{"compound": "germanium", "system": "Se_Ge defect", "method": "DFT-r2SCAN", "number of unpaired spins in charge state +2": 0.0, "number of unpaired spins in charge state +1": 1, "number of unpaired spins in charge state 0": 0.0, "Se site-projected magnetic moment inside the PAW augmentation sphere, defect charge +1 [μB]": 0.08}
{"compound": "magnesium aluminate spinel", "space_group": "#227", "system": "Ga_Mg defect", "method": "DFT-r2SCAN", "number of unpaired spins in charge state +1": 0.0, "number of unpaired spins in charge state 0": 1}
{"compound": "tungsten trioxide", "space_group": "#14", "system": "Sn_W defect", "method": "DFT-r2SCAN", "number of unpaired spins in charge state +2": 0.0, "number of unpaired spins in charge state +1": 1, "number of unpaired spins in charge state 0": 0.0, "number of unpaired spins in charge state -2": 0.0}
{"compound": "YAG (Y3Al5O12)", "space_group": "Ia-3d", "system": "Ru on Y's site", "method": "DFT-r2SCAN", "remark": "the spin is unsure", "number of unpaired spins in charge state +2": 1, "number of unpaired spins in charge state -1": 4, "number of unpaired spins in charge state -2": 1, "number of unpaired spins in charge state -3": 0.0, "Ru site-projected magnetic moment inside the PAW augmentation sphere, defect charge +2 [μB]": 0.69, "Ru site-projected magnetic moment inside the PAW augmentation sphere, defect charge -1 [μB]": 3.41}